Computed values

methylated amorphous SiO2 (a model of SiOCH), with 2.8 Si-CH3 and 1.4 OH per nm², reaction Ru(C6H6)(chd) → Ru(C6H6)* + chd (with further changes of bonds; Ru(C6H6)(chd) = (benzene)(1,3-cyclohexadiene)ruthenium), 1.45 nm² cell, gas at 10 Pa | transition-state theory on HSE06-D3(BJ)//r2SCAN+rVV10 (remark: r2SCAN+rVV10 missed its lab check on sticking probabilities; a lower path may exist; one patch of a glass that a learned potential made; other bonds change too; the adsorbed product is no minimum; the slab may have a lower form; with estimated vibrations) | log10(net TOF / s⁻¹) at 150 °C, without competing reactions: -19.1 | log10(net TOF / s⁻¹) at 250 °C, without competing reactions: -15.9 | log10(net TOF / s⁻¹) at 350 °C, without competing reactions: -13.7 | log10(net TOF / s⁻¹) at 450 °C, without competing reactions: -12.1
non-crystalline Al2O3 with 7.2 surface OH groups per square nanometer, reaction [C2H3O2]* + MoCp2H2 → H* + [C2H3O2]MoH(C5H5)2* (MoCp2H2 = bis(cyclopentadienyl)dihydridomolybdenum) at a full inhibitor layer of acetic acid (bound by AcOH + OH* → C2H3O2* + H2O; 5.4 per nm²), 1.11 nm² cell, gas at 10 Pa | transition-state theory on HSE06-D3(BJ)//r2SCAN+rVV10 (remark: not checked against measurements; a higher saddle may lie on the way; an unconfirmed saddle; one patch of a glass that a learned potential made; other bonds change too; the product can fall back, so it assumes a further step that takes 1 s; the reference layer relaxed to a lower form; the slab has a lower form; with estimated vibrations) | log10(net TOF / s⁻¹) at 150 °C, without competing reactions: -36.4 | log10(net TOF / s⁻¹) at 250 °C, without competing reactions: -29.6 | log10(net TOF / s⁻¹) at 350 °C, without competing reactions: -25.4
bare W(110), reaction AlEt3 → C6H14Al* + H* (by C-H scission; AlEt3 = triethylaluminium), 1.13 nm² cell, gas at 10 Pa | transition-state theory on r2SCAN+rVV10 (remark: this method missed its lab check on sticking probabilities; a lower path may exist; a lower, reacted state exists; with estimated vibrations) | log10(net TOF / s⁻¹) at 150 °C, without competing reactions: 4.4 | log10(net TOF / s⁻¹) at 250 °C, without competing reactions: 4.3 | log10(net TOF / s⁻¹) at 350 °C, without competing reactions: 4.3 | log10(net TOF / s⁻¹) at 450 °C, without competing reactions: 4.3
a-Si3N4 surface bearing 4.3 NH2 groups and 4.3 NH groups per nm², reaction [C2H3O2]* + Ru(tmm)(CO)3 → [C2H3O2]Ru(tmm)(CO)2* + CO (Ru(tmm)(CO)3 = tricarbonyl(trimethylenemethane)ruthenium) at a full inhibitor layer of acetic acid (bound by AcOH + NH2* → C2H3O2* + NH3; 4.3 per nm²), 1.16 nm² cell, gas at 10 Pa | transition-state theory on HSE06-D3(BJ)//r2SCAN+rVV10 (remark: not checked against measurements; an unconfirmed saddle; its edge-sharing tetrahedra may be unusually reactive; one patch of a glass that a learned potential made; the slab has a lower form; with estimated vibrations) | log10(net TOF / s⁻¹) at 150 °C, without competing reactions: -16.9 | log10(net TOF / s⁻¹) at 250 °C, without competing reactions: -13.7 | log10(net TOF / s⁻¹) at 350 °C, without competing reactions: -11.5